DFT results

crystal, space group, case, method, remark, result
ordered Ge0.25Si0.75, P-4m2, "point defect K_Si, an ordered alloy, on the 2g site with 2 Si + 2 Ge neighbours at a mean 2.38 Å", r2SCAN with HSE06 band edges, this method missed its lab check, "maximum stable charge state, q_max 1 e; q_min (lowest stable charge state) 0.00 e"
threefold-coordinated Si atom bonded to two Ge and one O close to the interface between a HfO2/SiO2 bilayer and Si0.75Ge0.25(001) epitaxially strained to Si, -, "0.4 Å into the Si0.75Ge0.25 from interface 4, the lower (001) face of Si0.75Ge0.25 against SiO2, total charge 0, reaction: Si-H + H2O → Si-OH + H2", r2SCAN + harmonic transition-state theory, one path at one site in one model; only H's modes are counted; no tunnelling; not checked against measurements, forward H/D kinetic isotope effect at 125 °C 4.0; forward H/D kinetic isotope effect at 400 °C 2.5
a-SiO2 (4.1 OH/nm²), -, "reaction O-H* + HfCp(OMe)3 → O-Hf(C5H5)(OMe)2* + MeOH (HfCp(OMe)3 = (cyclopentadienyl)trimethoxohafnium) at a full inhibitor layer of bis(dimethylamino)dimethylsilane (bound by SiMe2(NMe2)2 + H* → SiC4H12N* + C2H7N; 2.1 per nm²), 1.45 nm² cell, gas at 10 Pa", transition-state theory on HSE06-D3(BJ)//r2SCAN+rVV10, not checked against measurements; one patch of a glass that a learned potential made; the slab has a lower form; with estimated vibrations, "log10 of net reaction events per site per second at 150 °C, disregarding competing reactions -6.4; log10 of net reaction events per site per second at 250 °C, disregarding competing reactions -6.3; log10 of net reaction events per site per second at 350 °C, disregarding competing reactions -6.3"
clean Mo(110) surface, -, "bis(tert-butylimido)bis(dimethylamido)molybdenum adsorbed on a full inhibitor layer of 3-hexyne (bound by hexyne → C6H9* + ½ H2; 3.3 per nm²), less one molecule per cell,, 1.54 nm² cell", r2SCAN+rVV10, not checked against measurements, "molecular adsorption energy, E(surface + molecule) − E(surface) − E(molecule) -0.94 eV"
reaction Ru(C2H5)Cp(CO)2* → Ru(cyclo[CCHCHCHCH])(C2H5)(CO)2* + H* on Ru(10-15), -, -, rev-vdW-DF2, this method puts whole depositions too far uphill, ΔrE for separately adsorbed species -1.56 eV
gas-phase ion-pair formation e⁻ + SiH2(vinyl) → SiH2⁻ + C2H3⁺ + e⁻, -, -, ωB97M-V//ωB97X-D3(BJ), not checked against measurements, thermochemical threshold at 0 K 10.57 eV
bare W(110), -, "reaction [S]* + Hf(OtBu)4 → OtBu* + [S]Hf(OtBu)3* (Hf(OtBu)4 = tetrakis(tert-butoxo)hafnium) at a full inhibitor layer of butanethiol (bound by BuSH → C4H9* + S* + ½ H2; 2.7 per nm²), 1.48 nm² cell, gas at 10 Pa", transition-state theory on r2SCAN+rVV10, not checked against measurements; with estimated vibrations, log10(A / s⁻¹) for the reaction from the adsorbed state at 250 °C 9.7; base-10 logarithm of the unimolecular rate constant from the adsorbed state in s⁻¹ at 250 °C -15.4
appearance of Cl⁺ from gaseous Si3Cl8 under electron impact (co-products: SiCl3SiCl2SiCl2 + 2 e⁻), -, parent molecule: octachlorotrisilane, ωB97M-V//ωB97X-D3(BJ), not checked against measurements, thermochemical threshold at 0 K 17.59 eV
tetragonal rutile SnO2, -, "point defect Ga_Sn, charge -1, no free-carrier scattering, 1e20 defects/cm³, averaged over directions", PBEsol (partly with r2SCAN force constants) + T-matrix and Boltzmann transport, the same calculation in r2SCAN missed its lab check on dopants that give free carriers; the defect's scattering is probably a little low, decrease in the lattice contribution to the thermal conductivity at 300 K 8.2 %; added lattice thermal resistivity Δ(1/κL) at 300 K 2.3 m K/kW
the reaction Ta(NH)F5* → Ta(HF)NF4* on N-terminated ε-TaN(10-11), -, -, r2SCAN+rVV10//rev-vdW-DF2, this method puts whole depositions too far uphill, ΔrE for separately adsorbed species 2.15 eV
bare Cu(111) surface, -, "ordered monolayer of the thiol C8H18S (R-SH → RS* + ½ H2, R = octyl), 4.55 molecules per nm², 1 per cell", r2SCAN+rVV10 on rev-vdW-DF2 geometries, not checked against measurements, bare-surface work function Φ0 4.94 eV
Ge, -, point defect B_Ge, HSE06 hybrid DFT, this method missed its lab check, "maximum stable charge state, q_max 0.00 e; q_min (lowest stable charge state) -1 e"
InGaZnO4 with an amorphous structure, -, "Ga atom (bonded to 4 O; 3.07 Å from the defect) at an O vacancy holding one H (charge +1; as H on metal; the missing O was bonded to 1 In, 1 Ga and 1 Zn; nearest metals Zn at 2.0 Å, Ga at 2.0 Å, In at 2.5 Å, Ga at 2.7 Å and Ga at 3.1 Å)", r2SCAN meta-GGA, "not checked against measurements; a learned potential made the glass; without the cell's charged background, about 0.2 eV higher per unit of positive charge; with the core hole its sign may differ", "initial-state contribution to the Ga 1s binding energy shift from the average over Ga atoms in the defect-free film 0.17 eV; initial-state contribution to the Ga 1s binding energy shift, referenced to the same atom with no defect present 0.09 eV"
Pd5ZnP, P4/mmm, r2SCAN structure, HSE06 hybrid DFT, -, "(ρ₀λ)_a, constant mean free path 17.9 ×10⁻¹⁶ Ω m²; ρ₀λ product along c (constant mean free path approximation) 13.0 ×10⁻¹⁶ Ω m²; resistivity × mean free path (constant MFP, based on direction-averaged conductivity) 15.9 ×10⁻¹⁶ Ω m²"
amorphous Si3N4 with 4.3×10¹⁴ cm⁻² NH2 and 4.3×10¹⁴ cm⁻² NH, -, "MoO2Cl2 adsorbed on a full inhibitor layer of benzoic acid (bound by PhCOOH + NH2* → C7H5O2* + NH3; 4.3 per nm²), less one molecule per cell,, 1.16 nm² cell, gas at 10 Pa", transition-state theory on rev-vdW-DF2//r2SCAN+rVV10, not checked against measurements; one patch of a glass that a learned potential made; the slab has a lower form; with estimated vibrations, "log10 of the equilibrium fractional coverage by the intact molecule at 400 °C, ignoring reactions -9.5"
single Sb atom on freestanding 1H-MoS2 monolayer with one S vacancy in the top S layer, -, at the transition state for passing through, r2SCAN+rVV10, -, structural deformation energy of the sheet 7.40 eV